Simulation summary

At the r²SCAN+rVV10 level, the reaction N-H* + MoO2Cl2 → N-MoO2Cl* + HCl on NH-terminated TiN(111) (a full NH monolayer on the sites of the next N layer) (lateral cell area: 0.93 nm²) shows a length of the new Mo-N bond in the product of 1.86 Å.
At the one-shot HSE06 on r²SCAN+rVV10 orbitals and geometries level, a slab model of the orthorhombic Pbcn HfO2 (110) surface (free-standing, 4 cation layers) (indexing cell: 4.9 × 5.7 × 5.2 Å, adsorbates: none) (remark: this method missed its lab check; the k-mesh can miss a band edge) shows an ionisation energy (from the bulk band edge, mean of both faces) of 7.80 eV.
At the PBE0-D3(BJ)//ωB97X-D3(BJ) level, gaseous SnEt2Cl (name: chlorodiethyltin) (remark: not checked against measurements) shows a vertical ionization energy of 7.60 eV, an adiabatic ionization energy of 6.73 eV, a vertical electron affinity of 1.53 eV, an adiabatic electron affinity of 2.18 eV and an anion vertical detachment energy of 2.56 eV.
According to HSE06-D3(BJ)//r²SCAN+rVV10, the reaction C4H7O2* + H* → C3H8 + CO2* at a full inhibitor layer of butanoic acid (bound by nPrCOOH + OH* → C4H7O2* + H2O; 4.5 per nm²) on amorphous Al2O3 surface with an OH density of 7.2 nm⁻² (lateral cell area: 1.11 nm²) (remark: r2SCAN+rVV10 missed its lab check on layers' densities and losses; one patch of a glass that a learned potential made; the slab has a lower form) has an activation barrier of 2.78 eV.
At the binary-encounter-Bethe (BEB) theory on Hartree-Fock orbitals with an ωB97M-V threshold level, gaseous Al(OH2) (name: aquaaluminium) (remark: not checked against measurements; a structure keeps a stray imaginary mode) shows a peak total electron-impact ionization cross section of 8.56 Å² and an electron energy at the peak of the ionization cross section of 38 eV.
According to a mean-field microkinetic model on RPBE//rev-vdW-DF2 (worse than guessing on published processes), thermal ALD of MoSi2 on Si-terminated tetragonal MoSi2(112) using MoOCl4 and then SiH2I2 (doses: 10 Pa for 2 s then 100 Pa for 10 s, with 5 s purges) (remark: this model missed its lab check; some by-products' volatility is assumed; saturation is unsure, as dense layers rebuild the surface; etching; that may be false, as this functional puts deposition too far uphill; the amount may depend on the film's assumed reach; etching may be this functional's error) has a net Mo growth per cycle (300 °C) of -5.0 atoms/nm², a net Si growth per cycle (300 °C) of -10 atoms/nm², a net Mo growth per cycle (400 °C) of -5.0 atoms/nm² and a net Si growth per cycle (400 °C) of -10 atoms/nm².
At the B2GP-PLYP-D3(BJ)//ωB97X-D3(BJ) level, the gas-phase dissociative electron attachment e⁻ + SiMe2(SH) → SiMe2⁻ + SH (remark: not checked against measurements) shows a thermochemical threshold energy at 0 K of 2.48 eV.
At the PBE0-D3(BJ)//ωB97X-D3(BJ) level, the gas-phase dissociative ionization e⁻ + InMe2Cl → InMeCl⁺ + CH3 + 2 e⁻ (remark: not checked against measurements) shows a thermochemical threshold energy at 0 K of 9.50 eV.
At the transition-state theory on RPBE//r²SCAN+rVV10 level, the etch step (*Si)2SiF2 → the surface without it + SiF2(g) (SiF2 leaving; once the site has reacted with 1 F2) on Si(111) terminated with one F per outermost Si atom (lateral cell area of 1.15 nm²) (remark: r2SCAN+rVV10 missed its lab check on barriers; a lower path may exist; an adsorbed atom starts beneath the surface; the products lie above the transition state) shows a log10 of the rate constant of crossing the barrier in s⁻¹ (25 °C) of -14.4, a log10 of the rate constant of crossing the barrier in s⁻¹ (250 °C) of -1.6 and a log10 of the rate constant of crossing the barrier in s⁻¹ (600 °C) of 5.3.
According to optB88-vdW//rev-vdW-DF2, the elementary step *Al(N(CH3)2)Cl → *Al(N(CH3)2) + *Cl on the Al termination of γ-TiAl(110) (remark: this method puts whole depositions too far uphill) has a reaction energy (each species adsorbed separately) of 0.84 eV.
At the rev-vdW-DF2 on r²SCAN+rVV10 geometries level, the reaction Si-F + NH3 → Si-NH2 + HF of one molecule with one Si-F bond in amorphous Si36F8O68 representing fluorosilicate glass (SiOF) with 7 at.% F (3 typical bonds, averaged) (remark: the same calculation in r2SCAN+rVV10 missed its lab check on reaction energies; the glass is a bond-switching model) shows a reaction energy (from the free gas and the empty glass, with the by-product removed to the gas, negative if favourable) of 0.70 eV.
At the r²SCAN+rVV10 level, BF3 adsorbed at the hydroxylated (111) facet of bixbyite-structured Y2O3 bearing 3.1 bridging OH groups per nm² (0.52 intact molecules per nm²) shows a net Bader charge on the adsorbate of -0.10 e and a vacuum level shift on adsorption of 0.54 eV.
At the rev-vdW-DF2 level, CH3C(CH2)NCHC(ads) on CoSi2(111) with Si termination shows a C-H bond length within the adsorbate of 1.17 Å.
According to RPBE ΔSCF on r²SCAN+rVV10 geometries, a surface Cu atom (bonded to 9 Cu, and to Al of the adsorbate; level with the adsorbate-free surface's top heavy atom; one of 2 alike) beside intact adsorbed AlMe2Cl on bare Cu(111) slab (adsorbed at an areal density of 1.14/nm²) (remark: its lab check passed, but had no case like this) has a core-level Cu 2p3/2 binding energy (from the Fermi level, calibrated to one measured line) of 932.74 eV and a core-level Cu 2p3/2 binding-energy shift (relative to the substrate's own line) of -0.07 eV.
At the RPBE//rev-vdW-DF2 level, the reaction Mo(acac)3(g) + 3/2 H2(g) → Mo(s) + 3 CH3CCC(CH3)O(g) + 3 H2O(g) (acac: acetylacetonate) (remark: this method missed its lab check, putting depositions too far uphill) shows an electronic reaction energy of 5.34 eV, a reaction free energy with each gas at 1 bar (200 °C) of 1.72 eV, a reaction free energy with each gas at 1 bar (300 °C) of 0.97 eV and a reaction free energy with each gas at 1 bar (400 °C) of 0.23 eV.
According to r²SCAN, Cu_i in amorphous GeO2 (charge: 0, configurational average over supercells) (remark: not checked against measurements; a learned potential made the glass) has a barrier to migrate 10 Å from its lowest site of 1.69 eV.
According to RPBE//r²SCAN+rVV10, the reaction HfI4 → HfI3* + I* on Pt(111) (clean surface) (lateral cell area: 1.07 nm²) (remark: r2SCAN+rVV10 missed its lab check on barriers; its electronic state is in doubt) has an activation barrier (from the adsorbed state) of 0.09 eV and a transition-state energy (relative to the separated reactants) of -1.28 eV.
At the binary-encounter-Bethe (BEB) theory on Hartree-Fock orbitals with an ωB97M-V threshold level, gaseous Co(OAc) (name: (acetato)cobalt) (remark: not checked against measurements; Hartree-Fock's electronic state may differ from DFT's) shows a total electron-impact ionization cross section at 50 eV of 8.57 Å², a total electron-impact ionization cross section at 70 eV of 9.43 Å², a total electron-impact ionization cross section at 100 eV of 9.58 Å², a total electron-impact ionization cross section at 200 eV of 8.29 Å², a total electron-impact ionization cross section at 500 eV of 5.31 Å² and a total electron-impact ionization cross section at 1000 eV of 3.36 Å².
According to r²SCAN+rVV10//rev-vdW-DF2, Al(C2H5)Cl2* → Al(C2H5)Cl* + Cl* on Al/Sc-terminated Al3Sc(111) (remark: this method puts whole depositions too far uphill) has a reaction energy (each species adsorbed separately) of -0.22 eV.
At the optB88-vdW//rev-vdW-DF2 level, SiH3I* → SiH3* + I* on Ni/Si-terminated NiSi(111) (remark: not checked against measurements) shows a reaction energy (each species adsorbed separately) of -1.36 eV.
According to HSE06, interstitial N in MgAl2O4 spinel [Fd-3m] (with the pure elements as reservoirs) (remark: a lower state may be missing; not checked against measurements) has a formation energy with Fermi level in mid gap of 5.99 eV, a most stable charge with Fermi level in mid gap of 0.00 e, a formation energy with Fermi level at valence band top (charge +3) of 0.23 eV, a formation energy with Fermi level at valence band top (charge +1) of 3.30 eV, a formation energy with Fermi level at valence band top (charge 0) of 5.99 eV and a formation energy with Fermi level at valence band top (charge -1) of 9.74 eV.
At the B2GP-PLYP-D3(BJ)//ωB97X-D3(BJ) level, the gas-phase dissociative ionization e⁻ + P(NCO)3 → P(NCO)2⁺ + NCO + 2 e⁻ (remark: not checked against measurements) shows a thermochemical threshold energy at 0 K of 11.48 eV.
According to B2GP-PLYP-D3(BJ)//ωB97X-D3(BJ), the gas-phase dissociation AlH2(OMe) → AlH(OMe) + H (remark: not checked against measurements) has a bond dissociation energy at 0 K of 3.51 eV.
At the DD-RSH-CAM level, Mo on Nb's site in ferroelectric LiNbO3 [R3c] shows a distance from the Mo atom to its nearest neighbour, O (charge -2) of 2.07 Å and a displacement of the Mo atom from the lattice site (charge -2) of 0.16 Å.